| Formula | System | Theory | Remark | Result |
|---|---|---|---|---|
| F/Si(100)-(2×1) with F-Si-Si-F dimers | etch step (*Si)2(*SiF)Si• + CH3Cl(g) → (*Si)2(*SiF)SiCl + CH3(g) (the dangling bond taking Cl from CH3Cl), 1.18 nm² cell | transition-state theory on r²SCAN+rVV10 | this method missed its lab check on barriers; semilocal DFT tends to lower or remove radicals' barriers | decadic logarithm of the barrier-crossing frequency per vacant site in s⁻¹ from the gas at 1 Torr and 25 °C 4.6; decadic logarithm of the barrier-crossing frequency per vacant site in s⁻¹ from the gas at 1 Torr and 250 °C 4.1; decadic logarithm of the barrier-crossing frequency per vacant site in s⁻¹ from the gas at 1 Torr and 600 °C 4.1; log10 k (k in s⁻¹, reaction from the adsorbed state, 25 °C) 8.5; log10 k (k in s⁻¹, reaction from the adsorbed state, 250 °C) 10.4; log10 k (k in s⁻¹, reaction from the adsorbed state, 600 °C) 11.5 |
| silanol-terminated alpha-quartz SiO₂ (0001) surface, 9.7 OH nm⁻², all geminal | etch step (*O)2Si(OH)2 + HCl(g) → (*O)SiCl(OH)2 + *OH (HCl breaking the Si-O back bond), 1.44 nm² cell | transition-state theory on RPBE//r²SCAN+rVV10 | r2SCAN+rVV10 missed its lab check on barriers | common logarithm of the reaction frequency per free site in s⁻¹ at 25 °C, gas supplied at 1 Torr -34.2; common logarithm of the reaction frequency per free site in s⁻¹ at 250 °C, gas supplied at 1 Torr -18.6; common logarithm of the reaction frequency per free site in s⁻¹ at 600 °C, gas supplied at 1 Torr -10.2 |
| 2×1-reconstructed clean Ge(001) | reaction PH3(g) → PH2* + H* (dissociative adsorption; PH2 goes to the Si atom and H to the Ge atom) at the two atoms of one dimer (bare Ge and bare Si), 2.56 nm² cell | transition-state theory on rev-vdW-DF2//r²SCAN+rVV10 | r2SCAN+rVV10 missed its lab check on barriers | log10 of the number of barrier crossings per second per free site from the gas at 1 Torr, 300 °C 3.6; log10 of the number of barrier crossings per second per free site from the gas at 1 Torr, 400 °C 3.4; log10 of the number of barrier crossings per second per free site from the gas at 1 Torr, 500 °C 3.3; log10 of the surface reaction rate constant in s⁻¹, starting from the adsorbed state, at 300 °C 6.1; log10 of the surface reaction rate constant in s⁻¹, starting from the adsorbed state, at 400 °C 7.0; log10 of the surface reaction rate constant in s⁻¹, starting from the adsorbed state, at 500 °C 7.7 |